Q: What does RPBE on rescaled r2SCAN geometries (VASP) give for La on Ag's site at the coherent twin boundary on (111) in Ag (silver) in Fm3̄m (relative to the bulk site) (remark: not checked against measurements)?
A: The site energy (0.0 Å from the fault's middle, in hexagonal stacking) is -0.023 eV and the site energy (2.4 Å from the fault's middle, in cubic stacking) is -0.015 eV.

Task: estimate the HSE06//r2SCAN+rVV10 result for the reaction O(surface) + F2(g) → 2 F(surface) + 1/2 O2(g) on initially bare monoclinic WO3(001), after replacing 3.7 O per nm² by 2 F each (1.08 nm² cell) (remark: not checked against measurements; a rebuilt layer, which a real surface needn't reach).
Answer: mean reaction energy (from zero up to this coverage) -3.74 eV

Task: estimate the harmonic transition-state theory on rev-vdW-DF2 result for the reaction HiPr-amd* → iPr-amd* + H* on Al/Cu-terminated θ-CuAl2(101) (HiPr-amd: N,N'-diisopropylacetamidine, iPr-amd: N,N'-diisopropylacetamidinate) (remark: this method missed its lab check on barriers).
Answer: log10 of the forward rate constant in s⁻¹ (200 °C) 6.7, log10 of the forward rate constant in s⁻¹ (300 °C) 7.8, log10 of the forward rate constant in s⁻¹ (400 °C) 8.5, log10 of the backward rate constant in s⁻¹ (300 °C, per site at unit coverages) 2.7 and log10 of the reaction probability per collision from the gas (300 °C) -0.1

Task: estimate the r2SCAN ΔSCF on r2SCAN+rVV10 geometries result for an Al atom (in CH3Al; bonded to C, and to 3 Co of the surface) of reacted AlHMe2 (split into CH3Al (on Co), H (on Co) and CH3 (on Co)) on clean Co(0001) (surface coverage 1.19 nm⁻²) (remark: its lab check passed, but had no case like this; its calibration, in a metal, may not carry over; other products may be lower).
Answer: core-level Al 2p3/2 binding energy (from the Fermi level, calibrated to one measured line) 72.50 eV

Q: What does rev-vdW-DF2 give for Mg in place of one Mo atom 4.6 Å below the Si-terminated hexagonal MoSi2(10-11) surface (remark: this method missed its lab check on pure metals)?
A: The substitution energy (Mg taken from solid Mg, Mo returned to solid Mo) is 2.56 eV.

Q: What does DD-r2SCAN give for Mg(Ti) in tetragonal strontium titanate in I4/mcm (net spin moment: 0 μB for charge 0, 1 μB for charge -1, metastable defect configuration for charge -1) (remark: one charge is never the lowest (negative U); depends on the cell's size; may include a distortion of the host itself)?
A: The transition level above valence band (0/-1) is 0.95 eV and the transition level below conduction band (0/-1) is 2.80 eV.

Q: What does HSE06 give for W(Si) in Si₂CN₄ (silicon carbodiimide nitride) in Aea2 (remark: spin-orbit coupling matters here, and is left out; less sure for a partly filled d or f shell; a charge may not be stable; the carriers may be the host's own; the host's gap may be too narrow)?
A: The transition level above valence band (-3/-4) is 5.65 eV and the transition level below conduction band (-3/-4) is 0.14 eV.

Q: What does HSE06 give for Cd(Ga) in β-gallium oxide (most stable geometry for each charge state) (remark: the supercell may bias an open shell's anisotropy; it may have changed its form; not checked against measurements)?
A: The change in formation energy at +2% biaxial strain in the (001) plane (charge +1, Fermi level at the valence band top) is -194 meV.

Q: What does r2SCAN-D4//ωB97X-D3(BJ) give for the gas-phase ion-pair formation e⁻ + MnCp(CO)(N2) → MnCp(N2)⁻ (as loosely held pieces) + CO⁺ + e⁻ (remark: not checked against measurements; a ground state's spin is unsure)?
A: The thermochemical threshold energy at 0 K is 15.28 eV.

Q: What does DD-PBE0 on HSE06 geometries give for the Ta(Hf)-Mg(Hf) complex in o-hafnium oxide in Pca2₁ (charge -2, spin 1/2, about C1 symmetry, nucleus: Hf with 7 O at 2.04 to 2.23 Å, 3.45 Å from the atom with the most spin) (remark: the electron may be partly the host's own)?
A: The net spin on the atom (in its Voronoi cell) is 0.006 electrons.

Q: What does rev-vdW-DF2 give for CH₃NH₂_ads → CH₃NH_ads + H_ads on aluminum-terminated Ni₂Al₃(101̄1)?
A: The N-H distance in the transition state (breaking bond) is 1.51 Å, the magnitude of the transition state's imaginary frequency (rigid slab) is 1215 cm-1, the net Bader charge on the adsorbate in the transition state is -0.90 e and the zero-point correction to the forward barrier is -0.24 eV.

Task: estimate the HSE06 result for C_O with added H near the a-HfO₂/a-InGa₃Zn₂O₈ interface (6.8 Å into the a-InGa₃Zn₂O₈ from interface 2) (remark: one site in one model).
Answer: net spin moment (charge state +3) 0.00 μB

Task: estimate the rev-vdW-DF2 result for COOH adsorbed on CO-precovered Ru(0001) with 5.9 CO per nm² (1.02 nm² of surface per periodic cell).
Answer: shortest bond from adsorbate O to surface Ru 2.13 Å, shortest bond from adsorbate C to surface Ru 2.06 Å, longest O-C bond length within the adsorbate 1.32 Å and O-H bond length within the adsorbate 0.99 Å

Task: estimate the PBEsol result for In₂Se₂Te quintuple layer of α-In₂Se₃ type (Te-In-Se-In-Se from the top) (E(AbCaB) − E(polar, fourfold metal below), AbCaB with sixfold metals and centred middle anion on its own relaxed lattice) (remark: not checked against measurements; rough, as the gap is nearly or fully closed; the gap closes away from the polar form, so it's sensitive to the k-mesh).
Answer: energy relative to the polar form 63.71 meV per 5-atom cell

Q: What does r2SCAN give for Ga on Si's site at the perfect 60° dislocation in Si in Fd-3m (Burgers vector 1/2⟨110⟩, line along ⟨110⟩, glide plane (111), core structure: glide set, with a 5/7 ring and its core atoms paired along the line, one defect per 15.4 Å of line)?
A: The distance from Ga to its nearest atom (at the core, charge -1) is 2.41 Å, the Löwdin charge of Ga (at the core, charge -1) is -0.22 e, the distance of its best site from the core's centre (charge -1) is 3.7 Å and the excess Voronoi volume of its best site in the clean core (charge -1) is 13.2 %.

Task: estimate the r2SCAN on r2SCAN+rVV10 geometries result for a B atom (in B2H6; bonded to 4 H) of reacted B2H6 (rearranged) on hydroxylated hexagonal La2O3(0001), with 10.0 OH per nm² (coverage 0.83 per nm²) (remark: one of several forms of this termination; the surface is metastable, as it has a lower form; other products may be lower).
Answer: Bader charge of B (ground state) 1.75 e

Q: What does HSE06 on r2SCAN geometries give for an O atom (neighbours Ga at 1.88 Å (which has 4 O), Ga at 1.95 Å (3 O), Zn at 2.01 Å (5 O), In at 2.32 Å (5 O); 2.52 Å from the defect) at an O vacancy (charge 0; the missing O was bonded to 2 In, 1 Ga and 1 Zn; nearest metals Zn at 1.5 Å, Ga at 1.7 Å, In at 2.2 Å, In at 2.7 Å and In at 3.2 Å) in a-InGaZnO (In:Ga:Zn = 3:2:1) (remark: such values missed their lab check; a learned potential made the glass)?
A: The quadrupole coupling C_Q of ¹⁷O is -3.77 MHz and the field-gradient asymmetry η is 0.79.

Task: estimate the HSE06-D3(BJ)//r2SCAN+rVV10 result for the etch step (*Ge)GeCl3 → *GeCl + GeCl2(g) (GeCl2 leaving; once the site has reacted with 2 HCl) on Si₀.₅Ge₀.₅(100)-(2×1):Cl (one Cl per dimer atom) (Ge with initial-state bonds to Cl at 2.15, 2.15 and 2.16 Å and to Ge at 2.49 Å, 2.15 Å and 2.49 Å bonds cleaving, in a 1.22 nm² cell) (remark: includes the strain of a crowded layer; its k-points omit Γ, so the gap may be too wide; may include the relief of strain in an etched pit; one random arrangement of the alloy).
Answer: theoretical gap of the thin slab with its surface states (after the step, with any gaseous product gone) 2.10 eV, highest occupied level of the slab (after the step, with any gaseous product gone, relative to vacuum) -6.62 eV and lowest unoccupied level of the slab (after the step, with any gaseous product gone, relative to vacuum) -4.52 eV

Task: estimate the DD-PBE0 on HSE06 geometries result for Ir on Ga's site in zinc-blende GaAs in F-43m (charge 0, spin 1, about Cs symmetry, nucleus: Ga with 4 As at 2.45 Å, 4.05 Å from the atom with the most spin, mean of 2 alike) (remark: the ground state is unsure).
Answer: net spin on the atom (in its Voronoi cell) 0.030 electrons

Q: What does PBEsol give for the band of the O-H stretch of hydrogen-bonded OH bonded to Si (one mode per cell) at the reacting site after the step O-Ru(C5H5)* + HCOOH → O-Ru(O2CH)* + CpH (earlier: RuCp2 binds at O-H and loses Cp as CpH) on hydroxylated α-cristobalite SiO₂(101) (single silanols, 4.9 OH/nm²) (cell covering 1.6 square nanometres) (remark: the product may have lower forms)?
A: The mean length of the stretching bonds is 0.995 Å.

Task: estimate the r2SCAN result for Sb hopping between interstitial positions in α-quartz germanium dioxide (path: the lowest for long-range travel along one line, charge +3) (remark: a rival form or path lies close; not checked against measurements).
Answer: lowest principal value of the saddle's elastic dipole less the ground state's orientation average (positive if it expands the crystal) -2.4 eV, middle principal value of the saddle's elastic dipole less the ground state's orientation average (positive if it expands the crystal) 1.7 eV and highest principal value of the saddle's elastic dipole less the ground state's orientation average (positive if it expands the crystal) 2.7 eV

Q: What does RPBE//rev-vdW-DF2 give for the reaction Ni(Me-amd)2* → Ni(CH3NC(CH3)NCH2)(Me-amd)* + H* on Ni/Si-terminated NiSi(111) precovered with 2.6 Si per nm² (1.54 nm² cell, Me-amd: N,N'-dimethylacetamidinate) (remark: the surface itself rearranges; the saddle has no imaginary mode on a rigid slab; DFT didn't follow the whole path)?
A: The activation barrier from the adsorbed reactant is 2.57 eV.

Q: What does r2SCAN+rVV10 give for oxygen-deficient ferroelectric o-phase HfO₂ (Pca2_1), uncompensated, O-site vacancy fraction 3.12% (epitaxially matched to polar-phase (001) at -2% in-plane biaxial strain, oriented to minimize its own energy, Hf₃₂O₆₂ cell) (remark: not checked against measurements)?
A: The energy relative to the polar Pca21 film is -20.1 meV per formula unit.

Task: estimate the ωB97M-V//ωB97X-D3(BJ) result for the reactant complex of the gas-phase oxidative addition Rh(EtCp)(CO) + SiH2Cl2 → RhH(SiHCl2)(EtCp)(CO) (multiplicity: singlet) (remark: not checked against measurements).
Answer: enthalpy at 298 K relative to the separated reactants -80.7 kJ/mol